r²SCAN predicts that Ca2CdUO6 (P21/c) has a magnetization M of 0.0 Bohr magnetons per atom.